Computed values

DFT (r2SCAN) predicts that the (11-20) surface of YCuSi (space group P63/mmc) (4.1 Å film) has a ⟨dNN⟩ of 2.502 Å, an extent of the slab's atomic coordinates along the surface normal of 2.067 Å and a minimum nearest-neighbour distance of 2.351 Å.
DFT (r2SCAN) gives a (100) slab of Hg2SeTe (space group Pmn21, No. 31) (6.7 Å film) a ⟨dNN⟩ of 2.682 Å, an extent of the slab's atomic coordinates along the surface normal of 5.040 Å and a minimum nearest-neighbour distance of 2.621 Å.